r2SCAN meta-GGA run on amorphous Y/Al-doped HfO2 (16 cation % Y and 8 cation % Al) (remark: a learned potential made the glass) finished: static dielectric constant = 18.475
r2SCAN meta-GGA run on amorphous B21.7Al14.3Zn4.9O59 (remark: a learned potential made the glass) finished: static dielectric constant = 6.264
r2SCAN meta-GGA run on amorphous indium-arsenic-selenium (7 at.% In, 36 at.% As and 57 at.% Se) (remark: a learned potential made the glass) finished: static dielectric constant = 12.655
r2SCAN meta-GGA run on amorphous germanium-antimony-tellurium-selenium (45 at.% Ge, 11 at.% Sb, 15 at.% Te and 29 at.% Se) (remark: a learned potential made the glass) finished: static dielectric constant = 27.155
r2SCAN meta-GGA run on amorphous In18Sn10.7Al6.9Zn2.7O61.6 (remark: a learned potential made the glass) finished: static dielectric constant = 15.098
r2SCAN meta-GGA run on a-HfO2–SiO2–La2O3 (73.2 mol% HfO2, 23.7 mol% SiO2, 3.1 mol% La2O3) (remark: a learned potential made the glass) finished: static dielectric constant = 15.629
r2SCAN meta-GGA run on amorphous As39Ge6Te55 (remark: a learned potential made the glass) finished: static dielectric constant = 20.058
r2SCAN meta-GGA run on amorphous Hf20.8Al15.1O64.2 (remark: a learned potential made the glass) finished: static dielectric constant = 16.113
r2SCAN meta-GGA run on amorphous Si21.7Al9.6Mg5.5O63.2 (remark: a learned potential made the glass) finished: static dielectric constant = 5.927
r2SCAN meta-GGA run on amorphous Si23B18.8O26.2N32 (remark: a learned potential made the glass) finished: static dielectric constant = 5.380
r2SCAN meta-GGA run on amorphous Zn37Sn36In27 oxide (remark: a learned potential made the glass) finished: static dielectric constant = 15.042
r2SCAN meta-GGA run on amorphous La20.5Al12Ti6.2O61.2 (remark: a learned potential made the glass) finished: static dielectric constant = 20.335
r2SCAN+rVV10 run on amorphous tin-antimony-selenium (9 at.% Sn, 16 at.% Sb and 75 at.% Se) (remark: a learned potential made the glass) finished: static dielectric constant = 19.4
r2SCAN meta-GGA run on amorphous indium-silicon-arsenic-sulfur (10 at.% In, 13 at.% Si, 6 at.% As and 71 at.% S) (remark: a learned potential made the glass) finished: static dielectric constant = 7.587
r2SCAN meta-GGA run on amorphous La23.9Si6.7Zr6.7O62.7 (remark: a learned potential made the glass) finished: static dielectric constant = 21.387
r2SCAN meta-GGA run on amorphous Ta19.5Pb10.4Ge3.7O66.4 (remark: a learned potential made the glass) finished: static dielectric constant = 16.820
r2SCAN meta-GGA run on amorphous Ta19.6La6.5Hf5O68.8 (remark: a learned potential made the glass) finished: static dielectric constant = 19.857
r2SCAN meta-GGA run on amorphous silicon-carbon-oxygen (64 at.% Si, 29 at.% C and 7 at.% O, 2.610 g/cm3) (remark: a learned potential made the glass) finished: static dielectric constant = 14.476
r2SCAN meta-GGA run on amorphous Ta66Nb18Zr11La5 oxide (remark: a learned potential made the glass) finished: static dielectric constant = 19.359
r2SCAN meta-GGA run on amorphous Hf12.7La12Zr10.6O64.7 (remark: a learned potential made the glass) finished: static dielectric constant = 23.152
r2SCAN meta-GGA run on amorphous Nb9.4Ti8.5Ta8.1La5.3O68.7 (remark: a learned potential made the glass) finished: static dielectric constant = 24.467
r2SCAN meta-GGA run on amorphous Ta11.3Ge8.8Zr6.9Hf4.4O68.6 (remark: a learned potential made the glass) finished: static dielectric constant = 14.455
r2SCAN meta-GGA run on a-Al2O3–B2O3–TiO2 (66.7 mol% Al2O3, 18.5 mol% B2O3, 14.8 mol% TiO2) (remark: a learned potential made the glass) finished: static dielectric constant = 8.309
r2SCAN meta-GGA run on amorphous Sn59Al25Ga16 oxide (remark: a learned potential made the glass) finished: static dielectric constant = 13.283
r2SCAN meta-GGA run on amorphous Nb-doped HfO2 (23 cation % Nb) (remark: a learned potential made the glass) finished: static dielectric constant = 19.323
r2SCAN meta-GGA run on amorphous Si35.7Ca5.8O21.1N37.4 (remark: a learned potential made the glass) finished: static dielectric constant = 8.993
r2SCAN meta-GGA run on amorphous Si:H (39 at.% H, 1.882 g/cm3) (remark: a learned potential made the glass) finished: static dielectric constant = 10.269
r2SCAN meta-GGA run on amorphous Ta19.8Zr6.6Si3.6O70 (remark: a learned potential made the glass) finished: static dielectric constant = 16.745
r2SCAN meta-GGA run on amorphous Zn23.3Sn11.4In5.1Ga2.5O57.6 (remark: a learned potential made the glass) finished: static dielectric constant = 14.618
r2SCAN meta-GGA run on amorphous Sn39Zn36Ga25 oxide (remark: a learned potential made the glass) finished: static dielectric constant = 13.422
r2SCAN meta-GGA run on amorphous Si24.6Y14.4O41.5N19.5 (remark: a learned potential made the glass) finished: static dielectric constant = 10.768
r2SCAN meta-GGA run on amorphous IGTO (Sn:Ga:In = 54:24:22) (remark: a learned potential made the glass) finished: static dielectric constant = 14.095